DFT results

formula	symmetry	functional	remark	result
CsNaAg2Po2	P-3m1	r2SCAN+rVV10 shifted to the HSE06 gap	-	real part of the refractive index at 589 nm with the electric field perpendicular to c 2.93; refractive index n in the crystallographic c direction at λ = 589 nm 2.89
Mg3In4Ga2	C2/c	r²SCAN	-	ρλ along the worst axis 18.0 ×10⁻¹⁶ Ω m²
CaOs2P2	I4/mmm	r²SCAN	-	mean Ca Bader volume 12.4 Å³; mean Os Bader volume 18.6 Å³; mean P Bader volume 15.8 Å³
TiHg	P4/mmm	r²SCAN	metallic, and in good metals electrons carry most of the heat	K/G 2.17; longitudinal sound velocity 4.06 km s⁻¹; transverse wave speed cT 2.17 km s⁻¹; average sound velocity 2.43 km s⁻¹; θD 273 K; minimum phonon thermal conductivity 0.67 W/mK
ordered Mg0.25Zn0.75Ni	P4/mmm	r²SCAN	-	stiffness matrix element C11 229 GPa; stiffness matrix element C12 82.8 GPa; stiffness matrix element C13 134 GPa; stiffness matrix element C33 168 GPa; stiffness matrix element C44 112 GPa; stiffness matrix element C66 75.9 GPa
Y5ZrZn4	P4/mmm	r²SCAN	-	average Y Bader charge 1.39 e; average Zr Bader charge -0.98 e; average Zn Bader charge -1.49 e
Mn3O5F	P-1	r2SCAN+U	-	plasma frequency 1.52 eV; √⟨v_F²⟩ 2.59 ×10⁵ m/s; product of electrical resistivity ρ and carrier mean free path λ 58.8 ×10⁻¹⁶ Ω m²; smallest principal plasma frequency 1.20 eV; maximum plasma frequency 1.74 eV; figure of merit ρλ along the optimal transport axis 43.1 ×10⁻¹⁶ Ω m²
CaCu9Zn2	I41/amd	r²SCAN	-	ratio of absorption cross-section to particle volume for a small sphere suspended in water at wavelengths of 400 to 700 nm 23 μm²/μm³; ratio of absorption cross-section to particle volume for a small sphere suspended in water at wavelengths of 700 to 1350 nm 1.6 μm²/μm³